Simulation summary

Crystal	Space group	System	Theory	Mean outward shift of the defect site's first shell of neighbours [Å]	Largest shift of a host atom [Å]
HgMgS2	P3m1	neutral Hg-on-Mg antisite, 36-atom cell	DFT (PBE)	0.105	0.123